Simulation summary

When trigonal YScGaN3 in P3m1, No. 156 is calculated with PET-OMAD-S (machine-learned potential) (remark: without LO-TO splitting), the highest zone-center phonon is 627 cm⁻¹.